First-principles data

IrRhCoNi (R3m), (11-20) surface, 7.9 Å film / GGA-PBEsol / workfunction: 4.72 eV
Y3Co2Sn3 (C2/m) / HSE (remark: doubtful: it includes the strain energy of another functional's geometry) / formation energy per atom: -0.42 eV atom⁻¹